First-principles data

Calculations on double perovskite LiO6OsSm2 with r2SCAN and HSE06 yield a strongest infrared line wavenumber of 309 cm⁻¹, an intensity of the strongest infrared line of 1022 km/mol, an infrared intensity sum of 8926 km/mol and a largest ω_LO among the polar modes of 701 cm⁻¹. With r2SCAN, we obtain for cubic Dy2O3 (Ia-3) a strongest infrared line wavenumber of 280 cm⁻¹, an intensity of the strongest infrared line of 1684 km/mol, an infrared intensity sum of 3890 km/mol and a largest ω_LO among the polar modes of 606 cm⁻¹. Calculations on cubic F3InV (Pm-3m) with r2SCAN+U and HSE06 yield a strongest infrared line wavenumber of 434 cm⁻¹, an intensity of the strongest infrared line of 757 km/mol, an infrared intensity sum of 1445 km/mol and a largest ω_LO among the polar modes of 499 cm⁻¹. Calculations on orthorhombic CsFe2Se3 (Cmcm) with r2SCAN+rVV10 and HSE06 yield a strongest infrared line wavenumber of 249 cm⁻¹, an intensity of the strongest infrared line of 330 km/mol, an infrared intensity sum of 561 km/mol and a largest ω_LO among the polar modes of 313 cm⁻¹. Calculations on Fe2SiO4 (Pnma) with r2SCAN+U and HSE06 yield a strongest infrared line wavenumber of 870 cm⁻¹, an intensity of the strongest infrared line of 803 km/mol, an infrared intensity sum of 4351 km/mol and a largest ω_LO among the polar modes of 1020 cm⁻¹. Calculations on cubic Cs2F6Pd (Fm-3m) with r2SCAN yield a strongest infrared line wavenumber of 587 cm⁻¹, an intensity of the strongest infrared line of 802 km/mol, an infrared intensity sum of 1040 km/mol and a largest ω_LO among the polar modes of 615 cm⁻¹. With PBEsol, we obtain for GdCuO2 (P63/mmc) a strongest infrared line wavenumber of 298 cm⁻¹, an intensity of the strongest infrared line of 1318 km/mol, an infrared intensity sum of 2144 km/mol and a largest ω_LO among the polar modes of 702 cm⁻¹. Calculations on monoclinic Ba2S2SiTe2 (P21/m) with r2SCAN+rVV10 and r2SCAN yield a strongest infrared line wavenumber of 381 cm⁻¹, an intensity of the strongest infrared line of 457 km/mol, an infrared intensity sum of 1880 km/mol and a largest ω_LO among the polar modes of 527 cm⁻¹. Calculations on åkermanite-type CoO7Si2Sr2 with r2SCAN+U and HSE06 yield a strongest infrared line wavenumber of 895 cm⁻¹, an intensity of the strongest infrared line of 1623 km/mol, an infrared intensity sum of 7063 km/mol and a largest ω_LO among the polar modes of 1070 cm⁻¹. With r2SCAN+rVV10 and r2SCAN, we obtain for orthorhombic Au2BaGeS4 (I222) a strongest infrared line wavenumber of 368 cm⁻¹, an intensity of the strongest infrared line of 325 km/mol, an infrared intensity sum of 1526 km/mol and a largest ω_LO among the polar modes of 388 cm⁻¹. Calculations on trigonal F9FeGa2 (P-3m1) with r2SCAN+U and HSE06 yield a strongest infrared line wavenumber of 570 cm⁻¹, an intensity of the strongest infrared line of 1703 km/mol, an infrared intensity sum of 4201 km/mol and a largest ω_LO among the polar modes of 701 cm⁻¹. With r2SCAN+U and HSE06, we obtain for rhombohedral NiO3Pd (R-3) a strongest infrared line wavenumber of 557 cm⁻¹, an intensity of the strongest infrared line of 791 km/mol, an infrared intensity sum of 2337 km/mol and a largest ω_LO among the polar modes of 652 cm⁻¹. Calculations on monoclinic AgCrO8S2 (C2/m) with r2SCAN+U and HSE06 yield a strongest infrared line wavenumber of 972 cm⁻¹, an intensity of the strongest infrared line of 3274 km/mol, an infrared intensity sum of 9866 km/mol and a largest ω_LO among the polar modes of 1285 cm⁻¹. With r2SCAN, we obtain for Ca5(PO4)3Br (P63/m) a strongest infrared line wavenumber of 1016 cm⁻¹, an intensity of the strongest infrared line of 4294 km/mol, an infrared intensity sum of 13213 km/mol and a largest ω_LO among the polar modes of 1122 cm⁻¹. With r2SCAN, we obtain for rhombohedral AsCuSSi (R3m) a strongest infrared line wavenumber of 369 cm⁻¹, an intensity of the strongest infrared line of 417 km/mol, an infrared intensity sum of 811 km/mol and a largest ω_LO among the polar modes of 578 cm⁻¹. With r2SCAN, we obtain for orthorhombic Ba3Si2Sr (Pmc21) a strongest infrared line wavenumber of 156 cm⁻¹, an intensity of the strongest infrared line of 1249 km/mol, an infrared intensity sum of 4010 km/mol and a largest ω_LO among the polar modes of 231 cm⁻¹. With r2SCAN and HSE06, we obtain for triclinic CuSO4·H2O (P-1) a strongest infrared line wavenumber of 3319 cm⁻¹, an intensity of the strongest infrared line of 1544 km/mol, an infrared intensity sum of 7668 km/mol and a largest ω_LO among the polar modes of 3491 cm⁻¹. Calculations on orthorhombic Mn3O12P3Sr (Imma) with r2SCAN+U and PBEsol+U yield a strongest infrared line wavenumber of 841 cm⁻¹, an intensity of the strongest infrared line of 3762 km/mol, an infrared intensity sum of 15401 km/mol and a largest ω_LO among the polar modes of 1164 cm⁻¹. Calculations on α-Ni2O7P2 (P21/c) with r2SCAN+U and HSE06 yield a strongest infrared line wavenumber of 1048 cm⁻¹, an intensity of the strongest infrared line of 1646 km/mol, an infrared intensity sum of 8141 km/mol and a largest ω_LO among the polar modes of 1248 cm⁻¹. With r2SCAN+rVV10 and r2SCAN, we obtain for orthorhombic Ba(OH)2·H2O (Pmc21) a strongest infrared line wavenumber of 2852 cm⁻¹, an intensity of the strongest infrared line of 2813 km/mol, an infrared intensity sum of 6843 km/mol and a largest ω_LO among the polar modes of 3761 cm⁻¹. Calculations on trigonal Ag2AlInO4 (P-3m1) with r2SCAN yield a strongest infrared line wavenumber of 572 cm⁻¹, an intensity of the strongest infrared line of 1753 km/mol, an infrared intensity sum of 4797 km/mol and a largest ω_LO among the polar modes of 740 cm⁻¹. Calculations on orthorhombic CaO6Pt3 (Cmmm) with r2SCAN yield a strongest infrared line wavenumber of 592 cm⁻¹, an intensity of the strongest infrared line of 1557 km/mol, an infrared intensity sum of 4361 km/mol and a largest ω_LO among the polar modes of 685 cm⁻¹. With r2SCAN, we obtain for orthorhombic Be2K2O15Si6 (Cmc21) a strongest infrared line wavenumber of 1042 cm⁻¹, an intensity of the strongest infrared line of 2648 km/mol, an infrared intensity sum of 18523 km/mol and a largest ω_LO among the polar modes of 1252 cm⁻¹. With r2SCAN, we obtain for orthorhombic Al2InN3 (Cmc21) a strongest infrared line wavenumber of 659 cm⁻¹, an intensity of the strongest infrared line of 970 km/mol, an infrared intensity sum of 6148 km/mol and a largest ω_LO among the polar modes of 845 cm⁻¹. With r2SCAN, we obtain for MgBeS2 (Cm) a strongest infrared line wavenumber of 422 cm⁻¹, an intensity of the strongest infrared line of 582 km/mol, an infrared intensity sum of 2124 km/mol and a largest ω_LO among the polar modes of 601 cm⁻¹. Calculations on monoclinic CLa2N2O4Si (P21/c) with r2SCAN yield a strongest infrared line wavenumber of 2042 cm⁻¹, an intensity of the strongest infrared line of 2471 km/mol, an infrared intensity sum of 9496 km/mol and a largest ω_LO among the polar modes of 2098 cm⁻¹. With r2SCAN, we obtain for trigonal BaO6SnTe (P312) a strongest infrared line wavenumber of 521 cm⁻¹, an intensity of the strongest infrared line of 2372 km/mol, an infrared intensity sum of 5260 km/mol and a largest ω_LO among the polar modes of 694 cm⁻¹. Calculations on monoclinic CoNiO6Y2 (P21/c) with r2SCAN+U and HSE06 yield a strongest infrared line wavenumber of 493 cm⁻¹, an intensity of the strongest infrared line of 1110 km/mol, an infrared intensity sum of 7778 km/mol and a largest ω_LO among the polar modes of 672 cm⁻¹. Calculations on orthorhombic Br9Cs5Nb2S4 (Immm) with r2SCAN+rVV10 and r2SCAN yield a strongest infrared line wavenumber of 187 cm⁻¹, an intensity of the strongest infrared line of 147 km/mol, an infrared intensity sum of 1066 km/mol and a largest ω_LO among the polar modes of 582 cm⁻¹. With r2SCAN and HSE06, we obtain for monoclinic CGd2N6Si4 (P21/c) a strongest infrared line wavenumber of 762 cm⁻¹, an intensity of the strongest infrared line of 2507 km/mol, an infrared intensity sum of 17527 km/mol and a largest ω_LO among the polar modes of 1035 cm⁻¹. With r2SCAN, we obtain for rhombohedral AsF6Na (R-3) a strongest infrared line wavenumber of 676 cm⁻¹, an intensity of the strongest infrared line of 615 km/mol, an infrared intensity sum of 1465 km/mol and a largest ω_LO among the polar modes of 745 cm⁻¹. With r2SCAN, we obtain for PbBAsO5 (P31) a strongest infrared line wavenumber of 797 cm⁻¹, an intensity of the strongest infrared line of 1013 km/mol, an infrared intensity sum of 6637 km/mol and a largest ω_LO among the polar modes of 1128 cm⁻¹.